Computed values

Task: estimate the HSE06 result for tetragonal HfVCoSi2 (#119).
Answer: D(E) averaged from about 0.2 eV below to about 0.2 eV above EF 0.378 states/eV per atom, spin polarization ratio near the Fermi energy 1.86 % and largest local magnetic moment (spin contribution) 2.564 Bohr magnetons

Task: estimate the PBEsol result for orthorhombic MgSc3O (#63).
Answer: D(E) averaged from about 0.2 eV below to about 0.2 eV above EF 0.801 states/eV per atom and energy per atom referenced to the Pm-3m structure 60.34 meV/atom

Q: What does MS1 give for rhombohedral Co4NiCu3 (#166) (at 7.5 GPa)?
A: The D(E) averaged from about 0.2 eV below to about 0.2 eV above EF is 0.515 states/eV per atom, the spin polarization ratio near the Fermi energy is -43.31 % and the largest local magnetic moment (spin contribution) is 1.863 Bohr magnetons.

Task: estimate the r2SCAN result for tetragonal Ag2AuIn (#123) (fixed Ni2AuIn cell).
Answer: D(E) averaged from about 0.2 eV below to about 0.2 eV above EF 0.232 states/eV per atom, Fermi velocity averaged over the Fermi surface 13.71 10⁵ m/s, shear modulus (VRH average) 50.59 GPa, Young's modulus (Voigt–Reuss–Hill average) 144.7 GPa, second-order elastic constant C11 431.2 GPa and second-order elastic constant C12 265.6 GPa